With PBE, we obtain for a neutral vacant Al site (Vac_Al) (site 2 of 3) in InAl5N6 in P2/m, no. 10 (supercell of 24 atoms) a largest spin moment on one atom of 0.162 μB.
With LDA, we obtain for GaCrS2Br2 in Pmm2, no. 25 a largest spin moment on one atom of 3.168 μB.